crystal & symmetry & functional & result \\
\hline
Au$_{3}$Pd$_{4}$Sn & #139 & r2SCAN & elastic constant (C11) 210 GPa; elastic constant (C12) 119 GPa; elastic constant (C13) 155 GPa; elastic constant (C33) 183 GPa; elastic constant (C44) 69.1 GPa; elastic constant (C66) 28.4 GPa \\
Ca2La3Ru & Immm & r2SCAN & electrons per atom (filled shells, La 5d) 2.2; band centre from the Fermi level (filled shells, La 5d) -1.46 eV; electrons per atom (filled shells, La 4f) 0.2; band centre from the Fermi level (filled shells, La 4f) -1.65 eV; electrons per atom (filled shells, Ru 4d) 7.4; band centre from the Fermi level (filled shells, Ru 4d) -2.29 eV \\
Hg$_{5}$O$_{10}$Re$_{2}$ & #14 & HSE06 & theoretical band gap 2.52 eV \\
Ir$_{2}$Nb$_{3}$Se$_{10}$ & #2 & r2SCAN+rVV10 & mean Bader charge (Ir) 0.14 e; mean Bader charge (Nb) 1.64 e; mean Bader charge (Se) -0.52 e \\
NiSe$_{3}$Si & #12 & r2SCAN+rVV10 & hole mass (at 16° from a) 1.4 m_e; hole mass (along b) 7.9 m_e; hole mass (at 16° from the normal to the ab plane) 8.4 m_e \\
MoTa$_{8}$ & #139 & r2SCAN & electrons per atom (filled shells, Ta 5d) 4.0; band centre from the Fermi level (filled shells, Ta 5d) -1.77 eV; electrons per atom (filled shells, Mo 4d) 5.3; band centre from the Fermi level (filled shells, Mo 4d) -1.92 eV \\
AgCu2SiS4 & I-42m & r2SCAN & resistivity times mean free path along worst axis 33.5 ×10⁻¹⁶ Ω m²; spin polarisation of current -43 % \\
AgAs$_{2}$CuO$_{6}$ & #15 & HSE06 & theoretical least direct gap 1.37 eV; theoretical band gap with spin-orbit coupling 1.35 eV \\
Ag$_{2}$Cl$_{6}$MgMn & #146 & r2SCAN+U & electron density of states mass 0.35 m_e; effective density of conduction states at 300 K 5.3e+18 per cm³; distance to the next conduction band of its spin 0.74 eV; hole mass 4.6 m_e; hole density of states mass 6.2 m_e; effective density of valence states at 300 K 3.9e+20 per cm³ \\
CaCu$_{2}$O$_{14}$P$_{4}$ & #2 & r2SCAN & electron mass (at 2° from b) 4.1 m_e; electron mass (at 4° from [101]) 21 m_e \\
AuP$_{4}$Sn$_{5}$ & #139 & r2SCAN & electrons per atom (filled shells, Au 5d) 9.6; band centre from the Fermi level (filled shells, Au 5d) -5.06 eV; electrons per atom (filled shells, Sn 5s) 1.6; band centre from the Fermi level (filled shells, Sn 5s) -6.88 eV; electrons per atom (filled shells, Sn 5p) 2.2; electrons per atom (filled shells, P 3p) 3.7 \\
La$_{4}$NPd & #15 & r2SCAN & absorption of a small sphere in water (400 to 700 nm) 28 μm²/μm³; absorption of a small sphere in water (700 to 1350 nm) 6.0 μm²/μm³ \\
MgPd$_{8}$Y$_{3}$ & #160 & r2SCAN & mean interband ε2 from 800 to 2500 nm 47 \\
Cr$_{4}$Ir$_{3}$Rh$_{2}$ & #12 & r2SCAN & nearest neighbours (Ir–Ir) 2.61 Å; nearest neighbours (Cr–Ir) 2.64 Å; nearest neighbours (Cr–Rh) 2.65 Å \\
LaAgW$_{2}$O$_{8}$ (silver lanthanum tungstate) & #2 & r2SCAN & elastic constant (C24) 18.1 GPa; elastic constant (C25) -18.8 GPa; elastic constant (C26) -14.2 GPa; elastic constant (C34) 7.4 GPa; elastic constant (C35) -8.6 GPa; elastic constant (C36) -5.3 GPa \\
H$_{7}$Na$_{5}$O$_{18}$S$_{4}$ & #2 & r2SCAN & electron effective mass 0.54 electron masses \\
Ce$_{3}$Rb$_{4}$Se$_{8}$Y & #166 & r2SCAN+rVV10 & magnetic moment 0.06 μB per atom \\
UTaB4 & P6/mmm & r2SCAN & absorption of a small sphere in water (400 to 700 nm) 12 μm²/μm³; absorption of a small sphere in water (700 to 1350 nm) 4.1 μm²/μm³ \\
CoCrTi$_{2}$ & #123 & r2SCAN & electrons per atom (filled shells, Ti 3d) 2.9; band centre from the Fermi level (filled shells, Ti 3d) -1.89 eV; electrons per atom (filled shells, Cr 3d) 5.3; band centre from the Fermi level (filled shells, Cr 3d) -1.63 eV; electrons per atom (filled shells, Co 3d) 7.8; band centre from the Fermi level (filled shells, Co 3d) -2.34 eV \\
Sc8As3SeS4 & R-3m & r2SCAN & states at the Fermi level 0.44 per eV per atom \\
NaLiCdTe2 & P3m1 & r2SCAN+rVV10 & electron mass (in the ab plane) 0.14 m_e; electron mass (along c) 0.21 m_e \\
C$_{11}$H$_{21}$N$_{3}$ & #9 & r2SCAN+rVV10 shifted to the HSE06 gap & refractive index at long wavelengths 1.65; electronic permittivity 2.71; refractive index at 589 nm 1.67; birefringence at long wavelengths 0.080; birefringence at 589 nm 0.087; Abbe number 37 \\
LaMgSi & #129 & r2SCAN & colour CIELAB (L*) 77; colour CIELAB (a*) 2; colour CIELAB (b*) -2; colour CIELAB (C*) 3 \\
AsLiYb & #62 & r2SCAN & interband ε2 (0.5 eV) 13; interband ε2 (0.75 eV) 12; interband ε2 (1 eV) 8.1; interband ε2 (1.25 eV) 7.0; interband ε2 (1.5 eV) 3.5; interband ε2 (2 eV) 3.3 \\
Pt$_{2}$SSe$_{3}$Y$_{6}$ & #12 & r2SCAN & resistivity times mean free path along worst axis 42.4 ×10⁻¹⁶ Ω m² \\
AgGaSe$_{4}$Zn$_{2}$ & #6 & r2SCAN & elastic constant (C46) 0.4 GPa \\
Cu$_{2}$HfPd & #59 & r2SCAN & states at the Fermi level 0.42 per eV per atom \\
C$_{2}$MoPr$_{2}$ & #136 & r2SCAN & formation energy -0.25 eV per atom \\
FeLaP & #129 & r2SCAN+rVV10 & interband ε2 (3 eV) 11; interband ε2 (5 eV) 9.5 \\
AlCu$_{2}$Sc$_{8}$ & #12 & r2SCAN & magnetic moment 0.00 μB per atom \\
Au$_{9}$In$_{2}$Sr$_{3}$ & #71 & r2SCAN & permittivity at 633 nm (ε1) -13; permittivity at 633 nm (ε2) 15 \\
InPt$_{2}$Rh & #123 & r2SCAN & permittivity at 633 nm (ε1) -1.3; permittivity at 633 nm (ε2) 25 \\